With PBE, of the electrons alone, we obtain for InIrSe in Pmn2$_1$ a refractive index of 5.177 and a birefringence of 0.976.

With r²SCAN, of the electrons alone, at long wavelengths, we obtain for TiIrP in F-43m a refractive index of 3.970 and a birefringence of 0.000.